Calculated properties

Within PBEsol, Co2La2BC3 in P1 (remark: doubtful: the average over energy may be far from the value at the Fermi level itself, and can even change the other way) is found to have a density of states within about 0.4 eV of the Fermi level of 0.516 states/eV per atom.
A lead substitutional on gallium (12-fold site) in Al8Ga3La3 in Immm (substitution level 1/9) was studied in r2SCAN, where its density of states within about 0.4 eV of the Fermi level equals 0.343 states/eV per atom.
NiMn3Se6 in R-3 was studied in PBEsol, where its density of states within about 0.4 eV of the Fermi level equals 0.681 states/eV per atom, its spin polarisation near the Fermi level equals -14.96 %, its largest spin moment on one atom equals 2.813 μB and its energy of mixing from Ni2Se3 and Mn2Se3 in the R-3 structure equals -14.59 meV/atom.
Within vdW-DF-cx, a tellurium substitutional on selenium (site 1 of 5) in W3Ta2S5Se5 in Cm (substitution level 1/15) is found to have a density of states within about 0.4 eV of the Fermi level of 0.258 states/eV per atom.
Within PBEsol, Ga3RhCa3Ge2 in P-62m is found to have a density of states within about 0.4 eV of the Fermi level of 0.452 states/eV per atom.
Within HSE06, a zirconium substitutional on scandium (next to 1 Co and 7 Ir) in CoIr2Sc3 in P-3m1 (16.7% Zr substitution) is found to have a density of states within about 0.4 eV of the Fermi level of 0.249 states/eV per atom, a net spin moment of the cell of 1.534 μB and a largest spin moment on one atom of 1.664 μB.
Within HSE12, a neutral interstitial carbon atom in Ni5Co3 in P2/m (periodic cell with 32 atoms) (remark: doubtful: the cells may be in different spin or electronic states, so their differences needn't come from the stated change) is found to have a density of states within about 0.4 eV of the Fermi level of 0.215 states/eV per atom, a spin polarisation near the Fermi level of -5.81 %, a net spin moment of the cell of 39.24 μB and a largest spin moment on one atom of 2.260 μB.
A hafnium substitutional on niobium in Mo2Nb2C3 in C2/m (substitution level 1/8) was studied in AM05, where its density of states within about 0.4 eV of the Fermi level equals 0.405 states/eV per atom.